Simulation summary

When GeSb4Te7 (amorphous) is measured, the optical gap is 0.5 eV (film, optical transmission).
Task: estimate the hybrid DFT (HSE06) result for W at the Sb position (site 2 of 2) in hexagonal GeSb4Te7 (P-3m1) (1 in 16).
Answer: calculated widest gap near the Fermi level 0.485 eV, calculated gap between filled and empty levels 0.485 eV, net spin moment of the cell 3 μB and largest spin moment on one atom 2.108 μB